Simulation summary

HSE12s run on In2S (Cmcm, no. 63), -4.5% (001) biaxial strain finished: density of states within about 0.2 eV of the Fermi level = 0.184 states/eV per atom, energy relative to the unstrained cell = 48.77 meV/atom, mean in-plane stress, positive in tension = -7.793 GPa
MS-B86bl run on Ni2P2Zr (I4/mmm, no. 139), under biaxial strain of +1% in the (100) plane, other dimensions fixed finished: density of states within about 0.2 eV of the Fermi level = 0.367 states/eV per atom, energy relative to the unstrained cell = 3.478 meV/atom, mean in-plane stress, positive in tension = 4.178 GPa
r²SCAN run on ordered Rb0.5Na0.5O3 (C2/m, no. 12) finished: density of states within about 0.2 eV of the Fermi level = 1.509 states/eV per atom
PBEsol run on N4Sc3Ta (Cmmm, no. 65) finished: density of states within about 0.2 eV of the Fermi level = 0.224 states/eV per atom, shear modulus (Hill average) = 186.4 GPa, Young's modulus (Hill average) = 447.6 GPa, Poisson's ratio (Hill average) = 0.201, longitudinal speed of sound in a polycrystal = 8.347 km/s, transverse speed of sound in a polycrystal = 5.108 km/s
r²SCAN run on As2In3N (P3m1, no. 156), +3% strain applied along the [0001] axis finished: density of states within about 0.2 eV of the Fermi level = 0.125 states/eV per atom, energy relative to the unstrained cell = 7.310 meV/atom, uniaxial stress, positive in tension = 3.328 GPa
OFR2 run on MgPb2S5Sn2 (R3m, no. 160) finished: density of states within about 0.2 eV of the Fermi level = 0.018 states/eV per atom
vdW-DF-C09 run on FO2Pt (C222_1, no. 20) (remark: doubtful: it relaxed to a cell whose proportions differ from the given one's by over 8%) finished: density of states within about 0.2 eV of the Fermi level = 0.530 states/eV per atom
r²SCAN run on LuRuSn (P4/nmm, no. 129), constrained to the LaRuSn lattice finished: density of states within about 0.2 eV of the Fermi level = 0.693 states/eV per atom, Drude plasma energy (mean over directions) = 3.140 eV, Drude plasma energy (in the basal plane) = 3.295 eV, Drude plasma energy (along c) = 2.805 eV, resistivity times mean free path, ρλ (mean over directions) = 19.31 10⁻¹⁶ Ω m², resistivity times mean free path, ρλ (in the basal plane) = 17.84 10⁻¹⁶ Ω m²